Computed values

In5Sn3 [P4/mmm], neutral In vacancy (site 1 of 3), 32-atom cell | DFT (r2SCAN) | average outward displacement of the defect's nearest neighbors: -0.130 Å | largest displacement of a host atom: 0.395 Å
AgAu3O4 [P-1] | MACE-MPA-0 (machine-learned potential) | shear sound speed (polycrystalline): 1.442 km s⁻¹ | Debye temperature from elastic wave velocities: 189.5 K
PuSb2 [Cmce], (110) surface, 8.6 Å film | DFT (r2SCAN) | vacuum work function: 3.66 eV
hexagonal YH3O3 (0001), 8.7 Å thick | DFT (LDA) (remark: doubtful: it includes the strain energy of another functional's geometry) | γ_surf: 0.91 J/m2